Formula; Space group; Theory; Volume [Å³/atom]
ordered Hf2In0.5Al0.5C; P-6m2, No. 187; PBE; 17.3